At the DFT-r2SCAN level, anatase (titanium dioxide) shows a mean longitudinal optical phonon energy ħω_LO of 97 meV.